1. MoVN2 [P-3m1], (0001) plane strained biaxially by +2.4%: MACE-MPA-0 (machine-learned potential) E_strain 18.11 meV atom⁻¹, mean in-plane stress σ_∥ (positive = tensile) 12.02 GPa
2. ScInNP [P3m1], (0001) plane strained biaxially by +1.5%: DFT (PBE) E_strain 4.389 meV atom⁻¹, mean in-plane stress σ_∥ (positive = tensile) 2.396 GPa
3. Mo4S7Se [Pm], +0.75% [010] uniaxial strain: GFN1-xTB (tight binding) (remark: doubtful: it relaxed to a cell whose proportions differ from the given one's by over 8%) E_strain 0.436 meV atom⁻¹, uniaxial normal stress (compression negative) 0.995 GPa
4. Bi4Si3O12 [I-43d], +1.6% uniaxial strain along [001]: PET-MAD-S 1.6 (machine-learned potential) E_strain 1.419 meV atom⁻¹, uniaxial normal stress (compression negative) 1.944 GPa
5. PtCrK4F12 [R-3m], (0001) plane strained biaxially by +0.5%: MACE-MPA-0 (machine-learned potential) E_strain 0.067 meV atom⁻¹, mean in-plane stress σ_∥ (positive = tensile) 0.114 GPa
6. Nb2Sr2O7 [Cmc21], (100) plane strained biaxially by -1%: PET-OMAD-S (machine-learned potential) E_strain 1.296 meV atom⁻¹, mean in-plane stress σ_∥ (positive = tensile) -1.552 GPa
7. NiCoFe2 [P4/mmm], +1% (100) biaxial strain, out-of-plane dimension fixed: MEAM (force field) E_strain 2.814 meV atom⁻¹, mean in-plane stress σ_∥ (positive = tensile) 3.805 GPa
8. orthorhombic SiSe2 [Ibam], +1.5% biaxial strain in the (001) plane: CHGNet 0.3.0+D3(BJ) (machine-learned potential) E_strain 0.982 meV atom⁻¹, mean in-plane stress σ_∥ (positive = tensile) 0.365 GPa
9. wurtzite GaN [P63mc], +1% (0001) biaxial strain, out-of-plane dimension fixed: Stillinger-Weber (force field) E_strain 3.506 meV atom⁻¹, mean in-plane stress σ_∥ (positive = tensile) 4.815 GPa
10. AlIn2Cu3O6 [C2/m], -1% [100] uniaxial strain: optB88-vdW E_strain 0.879 meV atom⁻¹, uniaxial normal stress (compression negative) -2.129 GPa
11. Cd4Se3Te [P3m1], -1.2% biaxial strain in the (0001) plane: PET-OMAD-S (machine-learned potential) E_strain 2.118 meV atom⁻¹, mean in-plane stress σ_∥ (positive = tensile) -0.976 GPa
12. wurtzite GaP, uniaxial strain ∥ [11-20]: +2.4%, transverse dimensions constant: vdW-DF-C09 E_strain 5.443 meV atom⁻¹, uniaxial normal stress (compression negative) 3.412 GPa
13. cubic CdTe, +1.2% [111] uniaxial strain: PET-OMAD-S (machine-learned potential) E_strain 0.757 meV atom⁻¹, uniaxial normal stress (compression negative) 0.604 GPa
14. HgCd2Te3 [P3m1], applied [1-100]–[11-20] shear of +1.5%: Stillinger-Weber (force field) E_strain 0.454 meV atom⁻¹, τ 0.288 GPa
15. anatase TiO2 [I41/amd], applied [110]–[001] shear of +3%: Buckingham (force field) E_strain 0.809 meV atom⁻¹, τ 0.769 GPa
16. ZnMo3Ta3Ge [R3], +2.4% [0001] uniaxial strain: PET-OMAD-S (machine-learned potential) E_strain 5.695 meV atom⁻¹, uniaxial normal stress (compression negative) 4.901 GPa
17. Ni2Pt2GeSi3 [Pm], (100) plane strained biaxially by -0.8%: DFT (PBEsol) (remark: doubtful) E_strain 1.403 meV atom⁻¹
18. Nb3TaN4 [Pmm2], +3% [010] uniaxial strain: DFT (PBE) E_strain 18.43 meV atom⁻¹, uniaxial normal stress (compression negative) 17.77 GPa
19. PbYPS [P4/mmm], (001) plane strained biaxially by +1.2%: SevenNet-0 (machine-learned potential) E_strain 3.892 meV atom⁻¹, mean in-plane stress σ_∥ (positive = tensile) 2.062 GPa
20. Ti4MoAl3 [Cm], -1% biaxial strain in the (100) plane: PET-OMAD-S (machine-learned potential) E_strain 1.986 meV atom⁻¹, mean in-plane stress σ_∥ (positive = tensile) -2.131 GPa
21. Hg4Cd4S7Se [Pm], (001) plane strained biaxially by +0.5%: DFT (PBEsol) E_strain 0.296 meV atom⁻¹, mean in-plane stress σ_∥ (positive = tensile) 0.392 GPa
22. ferroelectric orthorhombic HfO2, uniaxial strain ∥ [010]: -2.4%, transverse dimensions constant: vdW-DF E_strain 7.687 meV atom⁻¹, uniaxial normal stress (compression negative) -8.828 GPa
23. NiCu [C2/m], +3.6% shear strain between [001] and [010]: EAM (force field) E_strain 3.642 meV atom⁻¹, τ 2.822 GPa
24. In8PAs7 [I-42m], (110) plane strained biaxially by +0.75%: DFT (PBEsol) E_strain 0.865 meV atom⁻¹, mean in-plane stress σ_∥ (positive = tensile) 0.779 GPa